| Compound | Space group | Method | Magnetic moment [μB per atom] |
|---|---|---|---|
| CuSbF6 | R-3 | MS0 | 0.0 |